First-principles data

A neutral tellurium-site vacancy (next to 2 Ca, 3 Sn and 1 Sr) in SrCaSn2Te4 (P2/m) (32-atom cell, from the pure elements) was studied in MACE-MPA-0 (machine-learned potential), where its E_form equals 2.55 eV.
Within DFT (LDA), a substitutional rubidium impurity at the strontium site (6-fold site) in palmierite-type strontium orthovanadate (1 in 12) (remark: doubtful: it includes the strain energy of another functional's geometry) is found to have a ΔE_sub of 5.49 eV.
AgSnCl3 (R-3) was studied in DFT-PBEsol (remark: without LO-TO splitting), where its highest phonon wavenumber at q = 0 (without LO–TO splitting) equals 224 cm-1.
Within DFT-HSE06, a neutral P vacancy in Li2BaCaP2 (P-3m1) (54-atom cell) (remark: doubtful) is found to have a M_tot per cell of 0.250 μ_B and a highest spin magnetic moment among all atomic sites of 0.004 μ_B.
Within DFT-r2SCAN, the (001) surface of PtCu (I4_1/amd) (15.2 Å film) is found to have a surface energy of 1.98 J/m2.
Within DFT (LDA), a (010) thin film of Co2Pt2NiAl (about 7 Å thick (on the ordered crystal's own axes), with Cu for the outermost Al) is found to have an electronic density of states near the Fermi level (within about 0.2 eV) of 1.272 states/eV per atom, a spin polarisation in the vicinity of the Fermi level of -65.29 % and a highest spin magnetic moment among all atomic sites of 1.748 μ_B.
A neutral Zr vacancy in Zr2TiNi4Sb4 (I-42m) (33-atom cell, from the pure elements) was studied in DFT-HSE06 (remark: doubtful: it includes the strain energy of another functional's geometry), where its E_form equals 4.60 eV.
Within DFT-PBEsol, the (001) surface of K2NiF4-type potassium tetrafluorocobaltate(II) (6.5 Å film) is found to have an electronic density of states near the Fermi level (within about 0.2 eV) of 0.704 states/eV per atom, a spin polarisation in the vicinity of the Fermi level of -99.97 % and a highest spin magnetic moment among all atomic sites of 2.611 μ_B.